Computed values

Au₃CuAg₂ (#12) by hybrid DFT (HSE06) => average volume per atom 17 Å3/atom
Cs₂CdO₂ (#139), using the Rb₂CdO₂ cell parameters by DFT (r2SCAN) => calculated direct gap Eg,dir 2.248 eV
Ca₄TeSI₂ (#10) by DFT (LDA) => electronic DOS in a window of about ±0.2 eV centered on the Fermi energy 0.528 states/eV per atom
Y₆C₂NO₃ (#12), at 6 GPa by SevenNet-0 (machine-learned potential) => lowest q = 0 optical phonon frequency ν_opt (minus sign if imaginary) 119.8 1/cm
MgCu₂ZrTe₄ (#121) by hybrid DFT (HSE06) => enthalpy of formation -0.6 eV/atom
TiNbC (#166) by DFT (r2SCAN) => average volume per atom 14 Å3/atom
MgHgSn2As3P (P1) by DFT (r2SCAN) => mass per unit volume 5.461 g/cc, avg. NN distance rNN 2.570 Å, a 6.044 Å, b 6.087 Å, c 7.309 Å, average bond length from As to its 4 closest atoms 2.631 Å
RbAuTeSe₂ (#15) by hybrid DFT (HSE06) => calculated bandgap 1.7 eV